amorphous Ga-Zn-O with Ga:Zn = 1:1, Ga atom (bonded to 5 O; 2.49 Å from the defect) at interstitial H (charge -1; as a hydroxyl; nearest metals Zn at 2.4 Å, Ga at 2.5 Å, Ga at 2.6 Å, Zn at 2.7 Å and Ga at 3.0 Å) by DFT (r2SCAN) (remark: not checked against measurements; a learned potential made the glass; metals trap two of the electrons; includes a lasting rearrangement of the glass; without the cell's charged background, about 0.2 eV higher per unit of positive charge; with the core hole its sign may differ) -> Ga 1s binding energy shift without final-state effects, relative to the Ga average in the defect-free film -0.30 eV, initial-state Ga 1s core-level shift (CLS) from the same atom's binding energy in the pristine structure -0.01 eV
amorphous Ga2O3, Ga atom (bonded to 5 O; 3.62 Å from the defect) at interstitial H (charge +1; as a hydroxyl; nearest metals Ga at 2.5 Å, Ga at 2.5 Å, Ga at 2.6 Å, Ga at 2.8 Å and Ga at 2.8 Å) by DFT (r2SCAN) (remark: not checked against measurements; a learned potential made the glass; without the cell's charged background, about 0.2 eV higher per unit of positive charge; with the core hole its sign may differ) -> Ga 1s binding energy shift without final-state effects, relative to the Ga average in the defect-free film 0.07 eV, initial-state Ga 1s core-level shift (CLS) from the same atom's binding energy in the pristine structure 0.00 eV
amorphous In-Ga oxide (In:Ga = 1:1), Ga atom (bonded to 4 O; 2.60 Å from the defect) at interstitial H (charge -1; as a hydroxyl; nearest metals Ga at 2.4 Å, Ga at 2.6 Å, Ga at 2.6 Å, In at 2.7 Å and In at 3.4 Å) by DFT (r2SCAN) (remark: not checked against measurements; a learned potential made the glass; metals trap two of the electrons, and in HSE06 such forms are almost never as stable as charge +1; without the cell's charged background, about 0.2 eV higher per unit of positive charge; with the core hole its sign may differ) -> Ga 1s binding energy shift without final-state effects, relative to the Ga average in the defect-free film 0.11 eV, initial-state Ga 1s core-level shift (CLS) from the same atom's binding energy in the pristine structure 0.44 eV
amorphous Ga-Zn-O with Ga:Zn = 2:1, Ga atom (bonded to 4 O; 2.69 Å from the defect) at an O vacancy (charge 0; the missing O was bonded to 3 Ga; nearest metals Ga at 1.4 Å, Ga at 1.9 Å, Ga at 2.7 Å, Zn at 3.2 Å and Ga at 3.5 Å) by DFT (r2SCAN) (remark: not checked against measurements; a learned potential made the glass; with the core hole its sign may differ) -> Ga 1s binding energy shift without final-state effects, relative to the Ga average in the defect-free film 0.53 eV, initial-state Ga 1s core-level shift (CLS) from the same atom's binding energy in the pristine structure 0.23 eV
amorphous In-Ga oxide (In:Ga = 1:5), Ga atom (bonded to 5 O; 2.33 Å from the defect) at an O vacancy (charge 0; the missing O was bonded to 4 Ga; nearest metals Ga at 1.5 Å, Ga at 2.0 Å, Ga at 2.3 Å, Ga at 2.4 Å and Ga at 3.3 Å) by DFT (r2SCAN) (remark: not checked against measurements; a learned potential made the glass; with the core hole its sign may differ) -> Ga 1s binding energy shift without final-state effects, relative to the Ga average in the defect-free film 0.11 eV, initial-state Ga 1s core-level shift (CLS) from the same atom's binding energy in the pristine structure 0.16 eV
amorphous In-Ga-Zn oxide (In:Ga:Zn = 1:1:2), Ga atom (bonded to 4 O; 2.43 Å from the defect) at interstitial H (charge -1; as H on metal; nearest metals Ga at 1.7 Å, Zn at 1.8 Å, Zn at 2.3 Å, Ga at 2.4 Å and Ga at 3.5 Å) by DFT (r2SCAN) (remark: not checked against measurements; a learned potential made the glass; usually not the lowest form at this charge; without the cell's charged background, about 0.2 eV higher per unit of positive charge; with the core hole its sign may differ) -> Ga 1s binding energy shift without final-state effects, relative to the Ga average in the defect-free film -0.15 eV, initial-state Ga 1s core-level shift (CLS) from the same atom's binding energy in the pristine structure -0.15 eV
amorphous Ga-Zn oxide (Ga:Zn = 5:1), Ga atom (bonded to 4 O; to 5 O without the defect; 2.47 Å from the defect) at interstitial H (charge +1; as a hydroxyl; nearest metals Ga at 2.3 Å, Ga at 2.4 Å, Ga at 2.5 Å, Ga at 2.6 Å and Ga at 3.4 Å) by DFT (r2SCAN) (remark: not checked against measurements; a learned potential made the glass; includes a lasting rearrangement of the glass; without the cell's charged background, about 0.2 eV higher per unit of positive charge; with the core hole its sign may differ) -> Ga 1s binding energy shift without final-state effects, relative to the Ga average in the defect-free film 0.00 eV, initial-state Ga 1s core-level shift (CLS) from the same atom's binding energy in the pristine structure 0.15 eV
amorphous indium gallium zinc oxide with an atomic ratio of In:Ga:Zn = 2:3:1, Ga atom (bonded to 4 O; 3.98 Å from the defect) at interstitial H (charge -1; as H on metal; nearest metals In at 1.7 Å, Zn at 2.7 Å, Zn at 2.9 Å, Ga at 3.3 Å and Ga at 3.8 Å) by DFT (r2SCAN) (remark: not checked against measurements; a learned potential made the glass; usually not the lowest form at this charge; includes a lasting rearrangement of the glass; without the cell's charged background, about 0.2 eV higher per unit of positive charge; with the core hole its sign may differ) -> Ga 1s binding energy shift without final-state effects, relative to the Ga average in the defect-free film 0.06 eV, initial-state Ga 1s core-level shift (CLS) from the same atom's binding energy in the pristine structure -0.01 eV
amorphous indium gallium zinc oxide with an atomic ratio of In:Ga:Zn = 2:1:2, Ga atom (bonded to 4 O; 3.53 Å from the defect) at an O vacancy (charge 0; the missing O was bonded to 2 In and 1 Zn; nearest metals In at 1.9 Å, Zn at 2.3 Å, Zn at 2.6 Å, In at 2.7 Å and Zn at 3.2 Å) by DFT (r2SCAN) (remark: not checked against measurements; a learned potential made the glass; it may ionize in a larger cell; with the core hole its sign may differ) -> Ga 1s binding energy shift without final-state effects, relative to the Ga average in the defect-free film -0.12 eV, initial-state Ga 1s core-level shift (CLS) from the same atom's binding energy in the pristine structure -0.21 eV
amorphous In-Ga-Zn oxide (In:Ga:Zn = 1:2:1), Ga atom (bonded to 4 O; 3.65 Å from the defect) at an O vacancy (charge +2; the missing O was bonded to 2 Ga and 1 Zn; nearest metals Ga at 1.9 Å, Zn at 2.3 Å, Ga at 2.6 Å, Zn at 3.2 Å and Zn at 3.2 Å) by DFT (r2SCAN) (remark: not checked against measurements; a learned potential made the glass; without the cell's charged background, about 0.2 eV higher per unit of positive charge; with the core hole its sign may differ) -> Ga 1s binding energy shift without final-state effects, relative to the Ga average in the defect-free film 0.05 eV, initial-state Ga 1s core-level shift (CLS) from the same atom's binding energy in the pristine structure 0.28 eV
amorphous indium gallium zinc oxide with an atomic ratio of In:Ga:Zn = 1:3:6, Ga atom (neighbours O at 1.83, 1.83, 1.85 and 1.93 Å; nearest metal Ga at 3.01 Å; 2.48 Å from the defect) at interstitial H (charge +1; as a hydroxyl; nearest metals Ga at 2.4 Å, Ga at 2.5 Å, Zn at 2.8 Å, In at 3.4 Å and Zn at 3.5 Å) by DFT (r2SCAN) (remark: not checked against measurements; a learned potential made the glass; without the cell's charged background, about 0.2 eV higher per unit of positive charge; with the core hole its sign may differ) -> Ga 1s binding energy shift without final-state effects, relative to the Ga average in the defect-free film 0.35 eV, initial-state Ga 1s core-level shift (CLS) from the same atom's binding energy in the pristine structure 0.57 eV
amorphous Ga-Zn-O with Ga:Zn = 1:2, Ga atom (bonded to 5 O; to 4 O without the defect; 2.68 Å from the defect) at interstitial H (charge -1; as a hydroxyl; nearest metals Zn at 2.5 Å, Zn at 2.6 Å, Ga at 2.7 Å, Zn at 2.7 Å and Ga at 2.7 Å) by DFT (r2SCAN) (remark: not checked against measurements; a learned potential made the glass; metals trap two of the electrons, and in HSE06 such forms are almost never as stable as charge +1; includes a lasting rearrangement of the glass; without the cell's charged background, about 0.2 eV higher per unit of positive charge; with the core hole its sign may differ) -> Ga 1s binding energy shift without final-state effects, relative to the Ga average in the defect-free film 0.10 eV, initial-state Ga 1s core-level shift (CLS) from the same atom's binding energy in the pristine structure -0.07 eV
amorphous indium gallium zinc oxide with an atomic ratio of In:Ga:Zn = 1:3:2, Ga atom (bonded to 5 O; 2.51 Å from the defect) at interstitial H (charge +1; as a hydroxyl; nearest metals Ga at 2.5 Å, Ga at 2.5 Å, Ga at 3.3 Å, Zn at 3.4 Å and Ga at 3.5 Å) by DFT (r2SCAN) (remark: not checked against measurements; a learned potential made the glass; without the cell's charged background, about 0.2 eV higher per unit of positive charge; with the core hole its sign may differ) -> Ga 1s binding energy shift without final-state effects, relative to the Ga average in the defect-free film 0.66 eV, initial-state Ga 1s core-level shift (CLS) from the same atom's binding energy in the pristine structure 0.49 eV
InGaZnO4 (amorphous, low density, 5.53 g/cm³), Ga atom (bonded to 4 O; 3.93 Å from the defect) at an O vacancy holding one H (charge -1; as H on metal; the missing O was bonded to 3 In and 1 Zn; nearest metals Zn at 2.1 Å, In at 2.3 Å, In at 2.5 Å, In at 2.5 Å and In at 2.8 Å) by DFT (r2SCAN) (remark: not checked against measurements; a learned potential made the glass; it may ionize in a larger cell; metals trap two of the electrons, and in HSE06 such forms are almost never as stable as charge +1; without the cell's charged background, about 0.2 eV higher per unit of positive charge; with the core hole its sign may differ) -> Ga 1s binding energy shift without final-state effects, relative to the Ga average in the defect-free film 0.09 eV, initial-state Ga 1s core-level shift (CLS) from the same atom's binding energy in the pristine structure -0.12 eV
amorphous indium gallium zinc oxide with an atomic ratio of In:Ga:Zn = 5:1:6, Ga atom (bonded to 4 O; 3.55 Å from the defect) at interstitial H (charge +1; as a hydroxyl; nearest metals In at 2.4 Å, Zn at 2.5 Å, In at 2.6 Å, In at 2.7 Å and In at 3.0 Å) by DFT (r2SCAN) (remark: not checked against measurements; a learned potential made the glass; without the cell's charged background, about 0.2 eV higher per unit of positive charge; with the core hole its sign may differ) -> Ga 1s binding energy shift without final-state effects, relative to the Ga average in the defect-free film 0.36 eV, initial-state Ga 1s core-level shift (CLS) from the same atom's binding energy in the pristine structure 0.06 eV
amorphous In-Ga-O with In:Ga = 1:2, Ga atom (bonded to 5 O; 3.76 Å from the defect) at an O vacancy with one H 3.6 Å away (charge -1; as H on metal; the missing O was bonded to 1 In and 2 Ga; the metals nearest to the vacant site are In at 1.5 Å, Ga at 1.7 Å, In at 2.5 Å, Ga at 3.0 Å and Ga at 3.3 Å) by DFT (r2SCAN) (remark: not checked against measurements; a learned potential made the glass; metals trap two of the electrons, and in HSE06 such forms are almost never as stable as charge +1; without the cell's charged background, about 0.2 eV higher per unit of positive charge; with the core hole its sign may differ) -> Ga 1s binding energy shift without final-state effects, relative to the Ga average in the defect-free film -0.03 eV, initial-state Ga 1s core-level shift (CLS) from the same atom's binding energy in the pristine structure -0.29 eV
amorphous In-Ga-Zn oxide (In:Ga:Zn = 3:1:2), Ga atom (bonded to 4 O; 3.94 Å from the defect) at an O vacancy holding one H (charge -1; as H on metal; the missing O was bonded to 3 In; nearest metals In at 1.9 Å, In at 2.2 Å, In at 2.2 Å, Zn at 3.5 Å and Zn at 3.5 Å) by DFT (r2SCAN) (remark: not checked against measurements; a learned potential made the glass; it may ionize in a larger cell; metals trap two of the electrons, and in HSE06 such forms are almost never as stable as charge +1; includes a lasting rearrangement of the glass; without the cell's charged background, about 0.2 eV higher per unit of positive charge; with the core hole its sign may differ) -> Ga 1s binding energy shift without final-state effects, relative to the Ga average in the defect-free film 0.46 eV, initial-state Ga 1s core-level shift (CLS) from the same atom's binding energy in the pristine structure 0.05 eV
amorphous indium gallium zinc oxide with an atomic ratio of In:Ga:Zn = 1:4:1, Ga atom (bonded to 4 O; 3.33 Å from the defect) at an O vacancy holding one H (charge +1; as H on metal; the missing O was bonded to 2 Ga and 1 Zn; nearest metals Zn at 1.6 Å, Ga at 1.7 Å, Ga at 3.1 Å, Ga at 3.1 Å and Ga at 3.3 Å) by DFT (r2SCAN) (remark: not checked against measurements; a learned potential made the glass; without the cell's charged background, about 0.2 eV higher per unit of positive charge; with the core hole its sign may differ) -> Ga 1s binding energy shift without final-state effects, relative to the Ga average in the defect-free film -0.37 eV, initial-state Ga 1s core-level shift (CLS) from the same atom's binding energy in the pristine structure -0.17 eV
amorphous indium gallium zinc oxide with an atomic ratio of In:Ga:Zn = 3:2:1, Ga atom (bonded to 4 O; 2.64 Å from the defect) at interstitial H (charge -1; as a hydroxyl; nearest metals Ga at 2.6 Å, Ga at 2.6 Å, In at 2.6 Å, Ga at 2.6 Å and In at 2.7 Å) by DFT (r2SCAN) (remark: not checked against measurements; a learned potential made the glass; it may ionize in a larger cell; metals trap two of the electrons, and in HSE06 such forms are almost never as stable as charge +1; without the cell's charged background, about 0.2 eV higher per unit of positive charge; with the core hole its sign may differ) -> Ga 1s binding energy shift without final-state effects, relative to the Ga average in the defect-free film 0.23 eV, initial-state Ga 1s core-level shift (CLS) from the same atom's binding energy in the pristine structure -0.05 eV
amorphous indium gallium zinc oxide with an atomic ratio of In:Ga:Zn = 1:1:4, Ga atom (bonded to 4 O; 3.94 Å from the defect) at interstitial H (charge -1; as a hydroxyl; nearest metals Zn at 2.5 Å, In at 2.6 Å, Zn at 2.9 Å, In at 2.9 Å and Zn at 3.4 Å) by DFT (r2SCAN) (remark: not checked against measurements; a learned potential made the glass; metals trap two of the electrons, and in HSE06 such forms are almost never as stable as charge +1; includes a lasting rearrangement of the glass; without the cell's charged background, about 0.2 eV higher per unit of positive charge; with the core hole its sign may differ) -> Ga 1s binding energy shift without final-state effects, relative to the Ga average in the defect-free film 0.05 eV, initial-state Ga 1s core-level shift (CLS) from the same atom's binding energy in the pristine structure 0.18 eV
amorphous indium gallium zinc oxide with an atomic ratio of In:Ga:Zn = 4:1:1, Ga atom (with a share of the trapped electrons; neighbours O at 1.87, 1.88 and 1.96 Å; nearest metal Zn at 2.49 Å; 1.74 Å from the defect) at an O vacancy (charge 0; the missing O was bonded to 2 In, 1 Ga and 1 Zn; nearest metals Zn at 1.7 Å, Ga at 1.7 Å, In at 2.4 Å, In at 2.4 Å and Ga at 3.3 Å) by DFT (r2SCAN) (remark: not checked against measurements; a learned potential made the glass; with the core hole its sign may differ) -> Ga 1s binding energy shift without final-state effects, relative to the Ga average in the defect-free film 0.11 eV, initial-state Ga 1s core-level shift (CLS) from the same atom's binding energy in the pristine structure 0.17 eV